HSE06-D3//r2SCAN+rVV10 gives TiCl₄ adsorbed on hydroxylated α-Al₂O₃(11̄02), with 4.1 terminal OH and 4.1 bridging OH per nm² (coverage 0.82 per nm², intact) (remark: not checked against measurements; a bond of the surface opens) an E_ads (negative for stable adsorption) of -2.86 eV.

HSE06 hybrid DFT predicts that one excess H2O in molecular or dissociated (2 OH) form in a-InGaZnO₄ with its density lowered to 5.24 g/cm³ (at a site beside a void where it rests at charge 0 as two hydroxyls, with O bonded to Zn at 2.10 Å, Zn at 2.25 Å, In at 2.26 Å, and O bonded to Ga at 1.93 Å, Zn at 1.95 Å, Fermi level at the conduction band minimum, against water vapour) (remark: a learned potential made the glass; not checked against measurements, and a related check on crystals missed; without dispersion; one site in one model) has an E_form, charge state 0 of -0.82 eV.

scalar-relativistic r2SCAN predicts that the Cs + Ta system (two neutral atoms in free space) (lowest electronic state found, relative to the separate atoms) (remark: not checked against measurements; lacks spin-orbit coupling, which matters here) has an interaction energy at a separation of 1.2 Å of 138.5 eV, an interaction energy at a separation of 1.3 Å of 94.16 eV, an interaction energy at a separation of 1.4 Å of 63.88 eV, an interaction energy at a separation of 1.5 Å of 43.00 eV, an interaction energy at a separation of 1.6 Å of 28.95 eV and an interaction energy at a separation of 1.8 Å of 12.89 eV.

r2SCAN meta-GGA gives the (Hᵢ + P_Si) complex in alpha-quartz O₂Si (charge 0) a Bader atomic charge at a single O site (distance to defect centre: 3.3 Å) of -1.62 e, a Bader atomic charge at a single Si site (distance to defect centre: 3.3 Å) of 3.23 e, a Bader atomic charge at a single O site (distance to defect centre: 3.6 Å) of -1.62 e, a Bader atomic charge at a single Si site (distance to defect centre: 3.6 Å) of 3.23 e, a q_Bader(Si) averaged over 2 atoms 3.8 Å from the defect center of 3.23 e and a Bader atomic charge at a single O site (distance to defect centre: 4.2 Å) of -1.62 e.

HSE06 on r2SCAN geometries gives an In atom (bonded to 6 O at 2.12 to 2.35 Å) in amorphous In₂O₃ (a-In₂O₃) (defect-free, quenched sample 2) (remark: such values missed their lab check, which had only other elements; a learned potential made the glass; the sign means little, as η is near 1) a nuclear quadrupole interaction constant C_Q(¹¹⁵In) of 169 MHz.

collision-limit rate theory on CCSD(T)//ωB97X-D3(BJ) predicts that the gas-phase protolysis AlF3 + CH3CH(CH3)OH → Al(CH3CH(CH3)O)F2 + HF (remark: the same calculation in ωB97M-V missed its lab check on rates; no saddle was found, and the real rate may be far lower; the pair may be trapped as a complex) has a log10 rate constant (upper bound, cm3 molecule-1 s-1, 100 °C, high-P limit) of -16.1, a log10 rate constant (upper bound, cm3 molecule-1 s-1, 200 °C, high-P limit) of -15.0, a log10 rate constant (upper bound, cm3 molecule-1 s-1, 300 °C, high-P limit) of -14.2 and a log10 rate constant (upper bound, cm3 molecule-1 s-1, 400 °C, high-P limit) of -13.7.

B2GP-PLYP-D3(BJ)//ωB97X-D3(BJ) gives the gas-phase ion-pair formation e⁻ + InH2(NEt2) → InH(NEt2)⁺ + H⁻ + e⁻ (remark: not checked against measurements) a thermodynamic energy threshold E_thr at 0 K of 8.39 eV.

r2SCAN+rVV10 predicts that XeF₂ on mono-Cl-terminated Ge(100)-(2×1), both dimer atoms carrying one Cl each (coverage 0.78 per nm², intact) (remark: at best metastable, as a reacted form is lower in r2SCAN+rVV10) has a surface deformation energy of 0.12 eV, a molecular deformation energy on adsorption of 0.03 eV, an adsorbate-slab interaction energy, excluding deformation energies of -0.64 eV, a nonlocal correlation contribution to the adsorption energy (dispersion) of -0.24 eV, a ZPE change on adsorption of 0.02 eV and a top harmonic vibrational wavenumber of the adsorbate of 547 1/cm.

ωB97M-V//ωB97X-D3(BJ) gives gaseous SnH(C2H4) (name: (ethylene)hydridotin) (remark: not checked against measurements) an EA_adiab of 1.28 eV.

HSE06 on r2SCAN+rVV10 geometries predicts that polar orthorhombic ZrO₂ (space group 29) with a cation-site Ge fraction of 6.25% ((111) film at -2% biaxial strain, one quasi-random Zr30Ge2O64 cell, uniform polarization reversal through the tetragonal structure) (remark: not checked against measurements; the path passes a structure below both polar states) has a ferroelectric switching energy barrier of 0.9 meV per formula unit.

r2SCAN-D4//ωB97X-D3(BJ) predicts that dissociative electron attachment to gas-phase YF₃ yielding YF₂⁻ + F (remark: not checked against measurements) has a thermodynamic energy threshold E_thr at 0 K of 5.66 eV.

ωB97M-V//ωB97X-D3(BJ) gives the electron-impact fragmentation of TaCl₄Br gas into the cation TaCl₃Br⁺ and the atomic anion Cl⁻ (remark: not checked against measurements) a thermodynamic energy threshold E_thr at 0 K of 7.11 eV.